1. ferroelectric orthorhombic (Pca2_1) Hf$_{0.5}$Zr$_{0.5}$O$_2$(111) sandwiched between short-circuited Ir(111) electrodes, 6 cation planes thick, ordered alloy, fcc Ir strained to fit the film, abrupt single-domain model, polarization counted from cubic fluorite, with 1/2 O added and 1/2 H added for each outermost cation at its top interface, polarized toward the top interface, at the interface that the polarization points away from: r²SCAN+rVV10 (remark: not checked against measurements) density of atomic contacts across the interface between film-side O and electrode-side Ir 8.8 per nm², shortest contact distance between film O and electrode Ir atoms 1.98 Å, average length of interfacial contacts between O atoms of the film and Ir atoms of the electrode 2.14 Å, density of atomic contacts across the interface between film-side Hf and electrode-side Ir 15.5 per nm², shortest contact distance between film Hf and electrode Ir atoms 3.02 Å, average length of interfacial contacts between Hf atoms of the film and Ir atoms of the electrode 3.46 Å